Simulation summary

amorphous InGaZnO4 generated with a cooling rate of 270 K/ps, O atom (bonded to 1 In, 1 Ga and 1 Zn at 1.84 to 2.07 Å), defect-free, melt-quenched sample 2 by r²SCAN with semicore states (remark: such values missed their lab check; a learned potential made the glass) -> ¹⁷O quadrupolar coupling constant C_Q 3.21 MHz